DFT results

Within r²SCAN, a film, in (10-10) orientation, of Hf₃RhCo₂Al₃ (approximately 12 Å thick, indexed in the ordered unit cell, with Ti on the outermost Hf sites) is found to have an electron work function of 4.01 eV.
The (100) face of CoGa₂ (I4/mmm, no. 139) (4.0 Å slab) was studied in r2SCAN+rVV10, where its electron work function equals 4.76 eV.
Within HISS, the (100) surface of Cs2RbNbOF5 (I4mm) (13.3 Å film) is found to have an electron work function of 1.56 eV.
The (11-20) surface of BaYPt2P2 (P-3m1) (4.1 Å film) was studied in HSE12s, where its electron work function equals 3.59 eV.
Within r2SCAN+D3(BJ), the (001) surface of Au3InSb2 (I4/mmm) (8.6 Å film) is found to have an electron work function of 4.58 eV.
The (010) face of Au₃InAl (P2₁/m, no. 11) (4.3 Å slab) was studied in r²SCAN, where its electron work function equals 4.39 eV.
The (100) face of MgNiSn₂ (Cmmm, no. 65) (11.5 Å slab) was studied in GAM, where its electron work function equals 3.92 eV.
Within r²SCAN, the (100) face of Co₂WSi₂ (I4/mmm, no. 139) (3.5 Å slab) is found to have an electron work function of 4.73 eV.
The (001) face of VNiGe (Pnma, no. 62) (3.5 Å slab) was studied in HSE06, where its electron work function equals 4.36 eV.
Within r²SCAN, the (010) face of BaAg₅Zn₂ (Immm, no. 71) (11.4 Å slab) is found to have an electron work function of 3.60 eV.
Within HISS, the (11-20) face of Sc₂InSe (R-3m, no. 166) (3.6 Å slab) is found to have an electron work function of 3.51 eV.
Within HSE12s, the (110) surface of FePd2Au (P4/mmm) (5.9 Å film) (remark: doubtful) is found to have an electron work function of 4.66 eV.
Within HSE12, the (001) face of Ta₂NiGe (P2₁/m, no. 11) (13.1 Å slab) is found to have an electron work function of 3.94 eV.
Within PBEsol, the (11-20) face of FeCoNi₂ (P-3m1, no. 164) (4.9 Å slab) is found to have an electron work function of 4.47 eV.
The (100) face of CaPdCuGa₂ (I-4m2, no. 119) (6.4 Å slab) was studied in PBEsol, where its electron work function equals 3.87 eV.
Within PBEsol, the (100) surface of Sc2MoSi2 (P4/mbm) (10.0 Å film) is found to have an electron work function of 3.78 eV.
Within HSE06, the (101) face of Y₅AuCu₄ (P4/mmm, no. 123) (10.2 Å slab) is found to have an electron work function of 3.40 eV.
Within BEEF-vdW, a free-standing 2D crystal of MnAsS₄ is found to have an electron work function of 5.88 eV.
Within vdW-DF3-opt1, the (101) face of KRh₂P₂ (I4/mmm, no. 139) (3.7 Å slab) is found to have an electron work function of 4.40 eV.
The (010) face of TaRu₆Ga₅ (Cmmm, no. 65) (6.4 Å slab) was studied in rMS-RPBEl, where its electron work function equals 4.44 eV.
A film, in (001) orientation, of Ti₃SiC (approximately 12 Å thick, indexed in the ordered unit cell, with Nb on the outermost Ti sites) was studied in HSE06, where its electron work function equals 4.05 eV.
A film, in (11-20) orientation, of ZrAuGa (t ≈ 9 Å, outermost Au atoms replaced with Cu) was studied in HSE06, where its electron work function equals 4.17 eV.
Within HSE12s, the (11-20) face of YRh₂PdGa₄ (R-3m, no. 166) (10.5 Å slab) is found to have an electron work function of 4.42 eV.
The (11-20) surface of Co3AgCu3 (R3m) (3.8 Å film) was studied in LDA, where its electron work function equals 4.37 eV.
Within HSE06, the (10-10) surface of InSbTe2 (R-3m) (3.8 Å film) is found to have an electron work function of 4.84 eV.
Within HSE06, the (111) face of Ca₈Rh (Fm-3m, no. 225) (19.1 Å slab) is found to have an electron work function of 2.84 eV.
The (100) surface of TiTa (P4/nmm) (14.7 Å film) was studied in PBEsol, where its electron work function equals 3.65 eV.
Within vdW-DF-C09, a sheet of VMn3Te8 (R-3m) (2 layers) is found to have an electron work function of 4.85 eV.
A (110) film of NiCu4 (about 8 Å thick ({210} on the underlying cubic axes), with Ru for the outermost Cu) was studied in r²SCAN, where its electron work function equals 4.06 eV.
The (101) surface of Nb5In (P4/mmm) (9.6 Å film) was studied in TASK, where its electron work function equals 3.07 eV.
Within PBEsol, the (100) face of vanadium dioxide (I4/m, no. 87) (5.0 Å slab) is found to have an electron work function of 5.31 eV. In experiments on VO2 (P21/c), the work function is 4.81 eV.
The (001) surface of RhAg8 (I4/mmm) (8.1 Å film) was studied in vdW-DF-C09, where its electron work function equals 4.45 eV.